## Ba₄N₂Se (Cmcm)
r2SCAN meta-GGA results
mass per unit volume: 5.424 g/cm³
average nearest-neighbor distance ⟨dNN⟩: 2.741 angstrom
lattice parameter a: 4.291 angstrom
cell length b: 13.77 angstrom
c lattice constant: 13.60 angstrom
mean first-shell distance ⟨R⟩ for the Ba site: 2.835 angstrom

## Ti2WCu (Fm-3m)
EAM (force field) results
incompressibility: 151 GPa

## VNbCSn (P-6m2)
MS-B86bl results
mean atomic volume: 15 Å³/atom

## MoNi₃ intermetallic (Pmmm)
r2SCAN meta-GGA results
electronic DOS in a window of about ±0.2 eV centered on the Fermi energy: 0.981 states/eV per atom
mean magnitude of the group velocity on the Fermi surface: 3.041 10⁵ m/s
direction-averaged Drude plasma frequency: 5.343 eV
orientationally averaged ρλ figure of merit: 7.480 10⁻¹⁶ Ω m²

## Nb₅Au intermetallic (P4/mmm)
r2SCAN meta-GGA results
remark: without LO-TO splitting
highest phonon wavenumber at q = 0 (without LO–TO splitting): 222 cm^-1

## AlIn₂As₂Sb (P3m1), at the lattice parameters of In₂AlP₂Sb
DFT-LDA results
calculated band gap: 0.0 eV

## Hf₂NbIrO₈ (hafnium niobium iridium oxide) (Cmm2)
HSE06 hybrid DFT results
calculated band gap: 1.9 eV

## Fr3Cs3H2Br4 (C2/m)
r²SCANh results
calculated band gap: 3.7 eV

## Ta₂WB₆ (tantalum tungsten boride) (R-3m)
HSE06 hybrid DFT results
ΔHf: -0.5 eV per atom

## Ti₃Nb₃Au₂ intermetallic (R32)
WC results
remark: doubtful: it includes the strain energy of another functional's geometry
ΔHf: -0.3 eV per atom

## Pb3ZnSn2Te6 (Amm2)
PET-OMAD-S (machine-learned potential) results
remark: without LO-TO splitting
highest phonon wavenumber at q = 0 (without LO–TO splitting): 133 cm^-1

## Cs₂PdF₆ (cesium palladium fluoride) (P-3m1), under 5 GPa
DFT (PBEsol) results
remark: without LO-TO splitting
highest phonon wavenumber at q = 0 (without LO–TO splitting): 592 cm^-1

## Pb2SnZnSe4 (Pm)
HSE06 hybrid DFT results
calculated band gap: 1.6 eV

## In₂AlN₃ (indium aluminum nitride) (Cmc2₁)
r²SCAN+rVV10+SOC results
calculated direct gap Eg,dir: 1.321 eV

## SrBaSe₂O₆ (R-3), +1.5% uniaxial deformation along [1-100], cell otherwise fixed
MACE-MPA-0 (machine-learned potential) results
strain energy per atom: 1.113 meV atom⁻¹
tension-positive uniaxial stress: 1.254 GPa

## SrCa₂As₂ (strontium calcium arsenide) (P-3m1)
EV93 results
average high-frequency dielectric constant: 6.798
long-wavelength refractive index n∞ averaged over polarisation directions: 2.607